The (11-20) facet of ordered Ga0.8Al0.2As0.6Sb0.4 (R3m) (8.3 Å thin film) was studied in DFT (r2SCAN), where its γ_surf equals 0.58 J/m2. Within PET-MAD-S 1.6 (machine-learned potential), the (110) surface of Heusler MgNi2In (Fm-3m) (6.5 Å film) is found to have a γ_surf of 1.29 J/m2. The (110) facet of SrYAgSSe2 (Cmcm) (11.8 Å thin film) was studied in PET-OMat-S+D3(BJ) (machine-learned potential), where its γ_surf equals 0.88 J/m2. The (010) facet of ordered Cd0.25Zn0.75S (Cm) (5.8 Å thin film) was studied in DFT (r2SCAN), where its γ_surf equals 0.48 J/m2. Within DFT (r2SCAN), the (10-10) facet of Ni3Au2CuSn6 intermetallic (P-3m1) (10.6 Å thin film) is found to have a γ_surf of 0.99 J/m2. The (100) facet of Ag3Al intermetallic (C2/m) (6.0 Å thin film) was studied in r²SCAN+SOC (remark: doubtful: it includes the strain energy of another functional's geometry), where its γ_surf equals 1.11 J/m2. The (100) facet of Mn3Fe4 intermetallic (I4mm) (4.9 Å thin film) was studied in DFT (PBEsol) (remark: doubtful), where its γ_surf equals 3.40 J/m2. Within DFT (PBEsol), the (100) facet of beryllium mercury zinc sulfide BeHgZnS3 (Imm2) (5.6 Å thin film) is found to have a γ_surf of 0.49 J/m2. The (100) facet of cadmium monoxide (I4/m) (9.0 Å thin film) was studied in MACE-MPA-0 (machine-learned potential), where its γ_surf equals 0.42 J/m2. As measured, CdO (Fm-3m) has a mean surface energy of 0.5 J/m² (rough surface enthalpy from heat of dissolution of powder, heat of solution calorimetry). The (110) surface of AuZn2Ga (P4/mmm) (4.9 Å film) was studied in r²SCAN+SOC, where its γ_surf equals 0.50 J/m2. Within hybrid DFT (HSE06), the (110) surface of CaSc4Zn5 (P4/mmm) (7.1 Å film) (remark: doubtful: it includes the strain energy of another functional's geometry) is found to have a γ_surf of 1.24 J/m2. The (010) facet of Ga2AlB2P5 (Cm) (5.3 Å thin film) was studied in hybrid DFT (HSE06), where its γ_surf equals 1.04 J/m2. The (110) facet of Sc4ZrAg intermetallic (P4/mmm) (9.0 Å thin film) was studied in DFT (r2SCAN), where its γ_surf equals 1.21 J/m2. Within PET-OMat-S (machine-learned potential), the (100) surface of SrCuZn3 (Cmcm) (12.0 Å film) is found to have a γ_surf of 0.66 J/m2. Within DFT (PBEsol), the (110) facet of rock-salt scandium monoselenide (Fm-3m) (9.5 Å thin film) is found to have a γ_surf of 0.93 J/m2. The (10-10) facet of gold bismuth antimonide AuBi2Sb (R-3m) (3.7 Å thin film) was studied in PET-OMAD-S (machine-learned potential), where its γ_surf equals 0.44 J/m2. The (110) facet of Rh2PdZn3 intermetallic (P4/mmm) (8.4 Å thin film) was studied in SOGGA (remark: doubtful: it includes the strain energy of another functional's geometry), where its γ_surf equals 1.99 J/m2. Within DFT (PBEsol), the (11-20) facet of MnFePdNi intermetallic (P3m1) (3.8 Å thin film) is found to have a γ_surf of 2.43 J/m2. Within DFT (PBEsol), the (110) facet of ScNiCu intermetallic (I4mm) (11.3 Å thin film) is found to have a γ_surf of 1.41 J/m2. The (101) surface of Ti4NbGa3 (I4/mcm) (9.0 Å film) was studied in hybrid DFT (HSE06) (remark: doubtful: it includes the strain energy of another functional's geometry), where its γ_surf equals 2.01 J/m2. Within DFT (PBEsol), the (110) surface of TaWSi4 (P4/mmm) (6.8 Å film) is found to have a γ_surf of 2.51 J/m2. The (001) surface of Gd2S3-type Y2O3 (Pnma) (6.4 Å film) was studied in hybrid DFT (HSE06), where its γ_surf equals 1.37 J/m2. In experiments on Y2O3 (cubic, Ia-3), the mean surface energy is 1.66 J/m² (surface enthalpy). The (110) facet of Y3Ag2In intermetallic (P4/mmm) (7.6 Å thin film) was studied in hybrid DFT (HSE06) (remark: doubtful: it includes the strain energy of another functional's geometry), where its γ_surf equals 1.06 J/m2. The (010) surface of MgCN2 (Pnma) (4.9 Å film) was studied in DFT-LDA (remark: doubtful: it includes the strain energy of another functional's geometry), where its γ_surf equals 1.00 J/m2. Within rev-vdW-DF2, the (010) facet of Mg2Pt3Pd8 intermetallic (P-1) (17.7 Å thin film) (remark: doubtful: it includes the strain energy of another functional's geometry) is found to have a γ_surf of 1.88 J/m2. The (010) facet of ordered SnS0.5Te0.5 (Pmc21) (9.2 Å thin film) was studied in hybrid DFT (HSE06) (remark: doubtful: the cells may differ in a second way, such as a distortion that only some of them made, so their differences needn't come from the stated change), where its γ_surf equals 0.18 J/m2. The (11-20) facet of La3GeS2 (P-3m1) (4.2 Å thin film) was studied in DFT (PBEsol), where its γ_surf equals 1.04 J/m2. The (001) facet of Cd3O2Cl2 (P21/c) (6.0 Å thin film) was studied in PET-MAD-S 1.6 (machine-learned potential), where its γ_surf equals 0.61 J/m2. Within r²SCAN+rVV10, the (110) facet of YPdNiIn intermetallic (F-43m) (7.0 Å thin film) is found to have a γ_surf of 1.36 J/m2. The (311) surface of L12 Pt3Ag (Pm-3m) (7.1 Å film) was studied in DFT (r2SCAN), where its γ_surf equals 1.81 J/m2. The (11-20) facet of Ti2CSb (R-3m) (8.0 Å thin film) was studied in HISS (remark: doubtful: it includes the strain energy of another functional's geometry), where its γ_surf equals 1.73 J/m2. The (010) facet of MoPd5 intermetallic (Cmmm) (17.4 Å thin film) was studied in hybrid DFT (HSE06) (remark: doubtful: it includes the strain energy of another functional's geometry), where its γ_surf equals 1.31 J/m2.